Simulation summary

When Ga5Al2P3Sb4 [R3m] (+3% biaxial strain in the (0001) plane, other dimensions held) is calculated with AM05, the calculated band gap is 0.00 eV.
We ran PBEsol+DMFT on WMn2Pt [P4/mmm] (+0.8% uniaxial strain along [110]) and found that its calculated band gap is 0.00 eV.
When GeSi$_{6}$C [R3m] (+0.8% uniaxial strain along [1-100]) is calculated with r²SCAN+SOC, the calculated band gap is 0.00 eV.
When V$_{2}$O$_{5}$ [P-1] (+1% uniaxial strain along [100]) is calculated with DD-r²SCANH, the calculated band gap is 3.84 eV. Experimentally, unstrained V2O5 (orthorhombic, Pmmn) has an optical gap of 2.2 eV (single crystal, optical absorption edge).